First-principles data

| Compound | Symmetry | Case | Functional | Result |
|---|---|---|---|---|
| InCrO3 | R3c | - | LDA | computed band gap Eg 0.68 eV |
| MgFeClBr3 | - | 2D form, +4% uniaxial strain in its plane, at right angles to a shortest lattice vector, other dimensions held | PBEsol | magnetization M 0.67 Bohr magnetons per atom |